Calculated properties

[DFT (LDA)] HfZn3AlGa2 (space group C2/m) (remark: doubtful: it includes the strain energy of another functional's geometry): ΔH_mix relative to HfZn3Ga3 (R-3m) and HfZn3Al3 (R-3m) = -2.814 meV/atom